Computed values

formula; symmetry; system; functional; distance between Sb and its nearest neighbor Mg in the -4 charge state [Å]; off-center displacement of Sb (charge state -4) [Å]; distance between Sb and its nearest neighbor Mg in the -5 charge state [Å]; off-center displacement of Sb (charge state -5) [Å]
rutile MgF2; P42/mnm, #136; Sb atom occupying a Mg lattice site (Sb_Mg); DD-RSH-CAM; 2.66; 1.18; 2.76; 1.77